1. NbTaC2 (space group Pmm2): PBEsol N(E) within ~0.4 eV of EF 0.743 states/eV per atom, total-energy difference E − E(ordered P-6m2) 0.039 meV per atom
2. NbTaN2 (space group Pmm2): TPSS N(E) within ~0.4 eV of EF 0.079 states/eV per atom
3. Si2CGe (space group P3m1), -0.5% biaxial strain parallel to (0001): LDA N(E) within ~0.4 eV of EF 0.238 states/eV per atom
4. HgY2P2Br2 (space group R3m): TPSS (remark: doubtful) N(E) within ~0.4 eV of EF 0.141 states/eV per atom
5. SbB2N3 (space group P63/mmc): LDA N(E) within ~0.4 eV of EF 0.413 states/eV per atom
6. CoAuCu (space group P3m1): optB88-vdW N(E) within ~0.4 eV of EF 0.964 states/eV per atom, max. atomic spin moment ms 1.675 Bohr magnetons
7. Mo3VS6Se2 (space group Pm): LDA (remark: doubtful) N(E) within ~0.4 eV of EF 0.257 states/eV per atom
8. FeMnGe2 (space group P6/mmm), +1% equibiaxial strain in (0001), other strain components zero: LDA N(E) within ~0.4 eV of EF 0.941 states/eV per atom, spin polarization P close to the Fermi level -14.77 %, max. atomic spin moment ms 1.453 Bohr magnetons, elastic strain energy 3.694 meV per atom, mean in-plane stress (negative in compression) 4.201 GPa